| Formula | Space group | Method | Formation energy per atom [eV atom⁻¹] | lab value |
|---|---|---|---|---|
| SrLa2Se4 | I-42d | r²SCAN | -2.36 | - |
| Al2TeO6 | P321 | r²SCAN | -2.31 | - |
| κ-Ga2O3 | Pna21 | HSE06 | -1.94 | Ga2O3 (monoclinic, C2/m): formation enthalpy = -1089.1 kJ/mol (298 K) |
| Tc2NiRu | Cmcm | r²SCAN | -0.08 | - |